formula  symmetry  theory  net magnetic moment μ [μ_B/atom]
Sr4Th3PuN8  R-3m  DFT-r2SCAN  0.25
CsK2NpCl6  P21/c  r2SCAN+U  0.40
cubic Laves phase TiCo2  -  DFT-r2SCAN  0.69
LiTlCe2Br8  P2/m  r2SCAN+U  0.00
K2TlFeF6  P2_1/c  r2SCAN+U  0.00
EuMgRuH6  F-43m  DFT-r2SCAN  0.78
GeV4S8  I-4m2  DFT-r2SCAN  0.00
CaCo2GeP  I4mm  DFT-r2SCAN  0.00
Cs2BaU2Se7  I4/mmm  r2SCAN+rVV10  0.00
YFeCoSi2  I-4m2  DFT-r2SCAN  0.04
ScMnAu4  P4/mmm  DFT-r2SCAN  0.00
Sr4Nb3VO12  Im-3m  r2SCAN+U  0.00
Sc8Fe2Pt  C2/m  DFT-r2SCAN  0.00
CrNb2S6  C2/m  r2SCAN+rVV10  0.28
Ba2CaRhO6  Fm-3m  DFT-r2SCAN  0.00
Mn3Fe8Si5  Pm-3m  DFT-r2SCAN  0.00
RaAm2Si2S8  Cc  r2SCAN+rVV10  0.92
Zr2Ti3Co2  C2/m  DFT-r2SCAN  0.00
RbPuH2Cl8  P-1  r2SCAN+rVV10  0.25